{"formula": "NaZr2AsTe2", "sg": "R-3m", "case": "Ta substituting for Zr, 1 in 8", "xc": "DFT (PBEsol)", "N(E) within ~0.4 eV of EF [states/eV per atom]": 0.310}
{"formula": "AuTlS2", "sg": "P4/mbm", "xc": "HSE06 hybrid DFT", "ΔEf [eV per atom]": -0.18}
{"formula": "(0001) CrRu3 surface", "sg": "P63/mmc", "case": "4.2 Å film", "xc": "SevenNet-0 (machine-learned potential)", "surface energy γ [J/m²]": 2.31}
{"formula": "CaZnAsCl", "sg": "R-3m", "xc": "PET-OMAD-S+D3(BJ) (machine-learned potential)", "elastic tensor component C44 [GPa]": 21.91, "ν_VRH": 0.252}
{"formula": "Y3RhAg2Ga3", "sg": "P-62m", "xc": "WC", "N(E) within ~0.4 eV of EF [states/eV per atom]": 0.771}
{"formula": "AuInTe2", "case": "neutral Te-on-In antisite in a sheet, 32-atom cell", "xc": "DFT (PBEsol)", "net spin magnetisation per cell [μ_B]": 1, "highest spin moment of any atom [μ_B]": 0.333}
{"formula": "AuAg2In", "sg": "P-3m1", "case": "(10-10) surface, 13.1 Å film", "xc": "HSE06 hybrid DFT", "theoretical band gap Eg [eV]": 0.00}
{"formula": "Pt5GaP", "sg": "P4/mmm", "case": "Pb at the Ga position (Pb_Ga), 1 in 4", "xc": "r2SCAN meta-GGA", "energy of substitution [eV]": 1.75}